First-principles data

At the DFT (r2SCAN) level, PdAl2 (Fm-3m) (+3.6% biaxial strain in the (001) plane) shows a softest optical mode frequency at q = 0 (negative if unstable) of 222.4 cm-1.
At the DFT (PBEsol) level, Ba₂SrNa (P4mm) (constrained to the Ba₂SrCa lattice) shows a basal-plane ρλ of 22.26 10⁻¹⁶ Ω m² and an out-of-plane (c-axis) ρλ product of 41.66 10⁻¹⁶ Ω m².
According to HSE12+SOC, Ti3ZrC4 (P-6m2) (on the lattice of Hf3ZrC4) has a near-Fermi-level density of states (DOS, window half-width ≈ 0.2 eV) of 0.192 states/eV per atom.
According to DFT (LDA), alpha-SnS (Pnma) (+3% biaxial strain in the (001) plane) (remark: without LO-TO splitting) has an ω_max(Γ) of 274 cm-1.
At the hybrid DFT (HSE06) level, Ti₃IrCo₂ (P4/mmm) shows a theoretical E_gap of 0.00 eV.
At the hybrid DFT (HSE06) level, BaPt2Zn2 (I4/mmm) (at 3 GPa) shows a near-Fermi-level density of states (DOS, window half-width ≈ 0.2 eV) of 0.274 states/eV per atom.
According to DFT (r2SCAN), Ta₅NbC₃ (P3m1) has a lattice parameter along the a axis of 3.114 angstrom, a length of lattice vector c of 14.85 angstrom, a D_calc of 13.76 g/cm^3 and an average nearest-neighbour interatomic distance of 2.189 angstrom.
According to DFT (r2SCAN), YLuCo₄Ge₄ (Cmmm) has a volume per atom of 15.3 Å3/atom.
At the r2SCANh level, Sn8S3SeTe4 (R-3m) (on the lattice of Pb8S3SeTe4) shows a theoretical E_gap of 0.41 eV.
According to DFT (r2SCAN), CaMgIn (P4/nmm) has a volume per atom of 27.9 Å3/atom.
According to HISS, Ga3AlNSb3 (Pm) has a volume per atom of 22.8 Å3/atom.
At the DFT (LDA) level, ZnTa₂O₆ (Imm2) (remark: doubtful: it includes the strain energy of another functional's geometry) shows a ΔHf of -2.86 eV atom⁻¹.